When H at an O vacancy near the interface of SiO2 with the polar faces of 4H-SiC (3.1 Å into the amorphous SiO2 from interface 1, the Si face, (0001), of 4H-SiC against SiO2) is calculated with DFT (r2SCAN) (remark: one site in one model; a metastable level in HSE06; the passivant doesn't stay bonded at the defect; the same calculation in HSE06 missed its lab check), the position of the +3/+2 charge transition level relative to the valence-band maximum of 4H-SiC is 0.14 eV.